DFT results

crystal; symmetry; case; method; ionization potential [eV]
O5TaV (010); #11; thickness t = 3.7 Å; PBE; 6.94
Cu2InO4Sc (11-20); #164; thickness t = 6.5 Å; LDA; 4.94